ZrO2 (space group Pca21), In on Zr's site
functional: DD-RSH-CAM
remark: this method missed its lab check
highest stable charge state: 1 e
q_min (lowest stable charge state): -1 e